DFT results

| crystal | space group | theory | lattice parameter a [Å] | b lattice parameter [Å] | length of lattice vector c [Å] | D_calc [g cm⁻³] | mean nearest-neighbor separation [Å] | angle between the a and c axes of the conventional cell [degrees] |
|---|---|---|---|---|---|---|---|---|
| monoclinic ZrSnSe2S2 | P2/m | PBE+D3(BJ) | 6.580 | 3.695 | 11.83 | 4.991 | 2.585 | 91.34 |